First-principles data

A vacancy–B defect pair (V_Si–B_Si) in zinc-blende SiC (3C polytype, charge -1, spin 1, about Cs symmetry, nucleus: Si with 4 C at 1.84 to 1.90 Å, 1.84 Å from the atom with the most spin) was studied in HSE06 (remark: the ground state is unsure; may be spin-contaminated; the isotropic part lacks core polarization), where its isotropic ²⁹Si hyperfine coupling a equals 15.2 MHz and its axial ²⁹Si hyperfine coupling b (A∥ = a + 2b) equals 0.24 MHz.